{"compound": "O vacancy near the a-HfO2/monolayer-MoS2 interface", "system": "distance to interface 2 = 1.6 Å, in a-HfO2, Hf coordination number 3", "method": "TASK", "remark": "one site in one model; shallow levels aren't counted; the defect moves or rebonds away from this site; a lower structure may be missing", "thermodynamically stable charge state over the entire 1L-MoS2 band gap [e]": 2}
{"compound": "an O vacancy with added 2 H near the interface of amorphous SiO2 on monolayer MoS2", "system": "1.8 Å into the amorphous SiO2 from interface 1", "method": "TASK", "remark": "one site in one model; shallow levels aren't counted", "thermodynamically stable charge state over the entire 1L-MoS2 band gap [e]": 0.00}